Calculated properties

We ran r²SCAN+rVV10 on amorphous Si56La30Ti14 oxide (remark: a learned potential made the glass) and found that its density is 3.966 g/cm³, its Young's modulus is 76.4 GPa, its mean coordination of the cations is 5.17, its mean bond length is 2.054 Å and its formation energy is -3.28 eV/atom.

When amorphous Si18Te69Se13 is calculated with r²SCAN with HSE06's shift (remark: a learned potential made the glass; this method failed a lab check: Tauc gap, between like materials), the calculated Tauc gap is 0.814 eV.

When a-(SiO2)0.682(K2O)0.176(BaO)0.071(GeO2)0.071 is calculated with r²SCAN with HSE06's shift (remark: a learned potential made the glass), the calculated Tauc gap is 5.79 eV and the refractive index at 633 nm is 1.524.

When a-(Ta2O5)0.6(GeO2)0.4 is calculated with r²SCAN (remark: a learned potential made the glass), the static dielectric constant is 14.4.

We ran r²SCAN with HSE06's shift on amorphous Sb23Ge15Se62 (remark: a learned potential made the glass) and found that its refractive index at 1550 nm is 2.845.

When amorphous Si62P17B16Y5 oxide is calculated with r²SCAN with HSE06's shift (remark: a learned potential made the glass), the calculated Tauc gap is 7.13 eV and the refractive index at 633 nm is 1.494.

We ran r²SCAN with HSE06's shift on amorphous Ge35Sb32S33 (remark: a learned potential made the glass) and found that its refractive index at 1550 nm is 4.319.

When a-(ZnO)0.72(WO3)0.15(GeO2)0.13 is calculated with r²SCAN+rVV10 (remark: a learned potential made the glass), the density is 5.763 g/cm³, the Young's modulus is 73.3 GPa, the mean coordination of the cations is 4.42, the mean bond length is 1.936 Å and the formation energy is -1.78 eV/atom.

When a-Si16Te50Se34 is calculated with r²SCAN+rVV10 (remark: a learned potential made the glass), the density is 4.644 g/cm³, the Young's modulus is 15.8 GPa, the mean coordination is 2.39, the mean bond length is 2.523 Å and the formation energy is -0.108 eV/atom.

We ran r²SCAN with HSE06's shift on amorphous Ta50Bi44Pb6 oxide (remark: a learned potential made the glass) and found that its calculated Tauc gap is 3.87 eV and its refractive index at 633 nm is 2.272.

When amorphous Si90Ca10 oxynitride with 15% N is calculated with r²SCAN with HSE06's shift (remark: a learned potential made the glass), the calculated Tauc gap is 5.96 eV and the refractive index at 633 nm is 1.591.

We ran r²SCAN with HSE06's shift on a-(PbO)0.515(TiO2)0.454(Bi2O3)0.031 (remark: a learned potential made the glass) and found that its calculated Tauc gap is 3.44 eV.

We ran r²SCAN with HSE06's shift on a-Si60C40 (2.644 g/cc) (remark: a learned potential made the glass; this method failed a lab check: refractive index) and found that its refractive index at 633 nm is 3.210.

When a-Ge21Te29Se25S25 is calculated with r²SCAN with HSE06's shift (remark: a learned potential made the glass; this method failed a lab check: Tauc gap, between like materials), the calculated Tauc gap is 1.26 eV.

We ran r²SCAN+rVV10 on amorphous Si45Y31Al24 oxide (remark: a learned potential made the glass) and found that its density is 3.491 g/cm³, its Young's modulus is 94.3 GPa, its mean coordination of the cations is 4.90, its mean bond length is 1.953 Å and its formation energy is -3.30 eV/atom.

We ran r²SCAN with HSE06's shift on a-Si31Se26S43 (remark: a learned potential made the glass; this method failed a lab check: Tauc gap, between like materials) and found that its calculated Tauc gap is 3.01 eV.

We ran r²SCAN with HSE06's shift on a-Hf0.75Lu0.25O0.75N0.75 (remark: a learned potential made the glass) and found that its calculated Tauc gap is 3.23 eV and its refractive index at 633 nm is 2.449.

When a-Si0.48B0.27Mg0.25O1.384N0.154 is calculated with r²SCAN (remark: a learned potential made the glass), the static dielectric constant is 5.44.

When amorphous Ti70Ca30 alloy (at.%) is calculated with r²SCAN (remark: a learned potential made the glass), the density is 3.116 g/cm³, the mean coordination is 11.9, the mean bond length is 3.184 Å and the formation energy is 0.228 eV/atom.

When amorphous Cu75La25 alloy (at.%) is calculated with r²SCAN (remark: a learned potential made the glass), the density is 7.609 g/cm³, the mean coordination is 11.4, the mean bond length is 2.879 Å and the formation energy is -0.0909 eV/atom.

We ran r²SCAN on amorphous Fe56Co20Si8B16 alloy (remark: a learned potential made the glass) and found that its density is 7.335 g/cm³, its mean coordination is 12.1, its mean bond length is 2.476 Å and its formation energy is -0.0231 eV/atom.

When a-(B2O3)0.512(ZnO)0.425(Al2O3)0.063 is calculated with r²SCAN+rVV10 (remark: a learned potential made the glass), the density is 3.116 g/cm³, the Young's modulus is 63.2 GPa, the mean coordination of the cations is 3.62, the mean bond length is 1.636 Å and the formation energy is -2.36 eV/atom.

We ran r²SCAN+rVV10 on a-(SiO2)0.675(K2O)0.185(P2O5)0.106(Li2O)0.033 (remark: a learned potential made the glass) and found that its density is 2.277 g/cm³, its Young's modulus is 40.9 GPa, its mean coordination of the cations is 4.74, its mean bond length is 2.120 Å and its formation energy is -2.73 eV/atom.

We ran r²SCAN on a-SiO0.528N0.981 (remark: a learned potential made the glass) and found that its static dielectric constant is 6.71.

When a-(PbO)0.19(TeO2)0.81 is calculated with r²SCAN (remark: a learned potential made the glass), the static dielectric constant is 25.7.

We ran r²SCAN+rVV10 on a-B18C50N17H15 (at.%, 2.270 g/cc) (remark: a learned potential made the glass) and found that its Young's modulus is 236 GPa, its mean coordination is 3.21, its mean bond length is 1.471 Å, its formation energy is 0.0114 eV/atom and its pressure is 4.5 GPa.

When amorphous C65B25N10 at 3.435 g/cm³ is calculated with r²SCAN+rVV10 (remark: a learned potential made the glass), the Young's modulus is 809 GPa, the mean coordination is 4.06, the mean bond length is 1.546 Å, the formation energy is 0.412 eV/atom and the pressure is 41 GPa.

We ran r²SCAN on a-(In2O3)0.818(ZnO)0.182 (remark: a learned potential made the glass) and found that its static dielectric constant is 15.5.

When a-Si0.72Y0.23Al0.05O0.873N0.658 is calculated with r²SCAN with HSE06's shift (remark: a learned potential made the glass), the calculated Tauc gap is 4.92 eV and the refractive index at 633 nm is 1.864.

When a-(SiO2)0.667(Al2O3)0.233(Y2O3)0.1 is calculated with r²SCAN with HSE06's shift (remark: a learned potential made the glass), the calculated Tauc gap is 6.60 eV and the refractive index at 633 nm is 1.608.

We ran r²SCAN with HSE06's shift on a-(Ga2O3)0.342(SiO2)0.389(WO3)0.268 (remark: a learned potential made the glass) and found that its calculated Tauc gap is 4.59 eV and its refractive index at 633 nm is 1.700.

We ran HSE on a-Ge25Si10As24S41 (remark: a learned potential made the glass) and found that its calculated gap without tail states is 2.25 eV.